Benchmark for lecontite (NH4NaSO4·2H2O)

Density
- experiment: 1.747 g/cm³ (lecontite, from X-ray cell)
- calculated, r2SCAN+rVV10: 1.83 g/cm³